{"compound": "CS2", "space_group": "P42/mnm", "method": "DFT-PBEsol", "calculated direct band gap [eV]": 2.844}
{"compound": "Cs2NiTeO6", "space_group": "P-3m1", "system": "at 16 GPa", "method": "evGW@r²SCAN", "calculated direct band gap [eV]": 5.061}
{"compound": "HgZn4Te5", "space_group": "R3m", "method": "PBE0", "calculated direct band gap [eV]": 1.917}
{"compound": "HgZnSSe", "space_group": "R3m", "system": "+1.5% biaxial strain in the (0001) plane", "method": "PBE0", "calculated direct band gap [eV]": 1.461}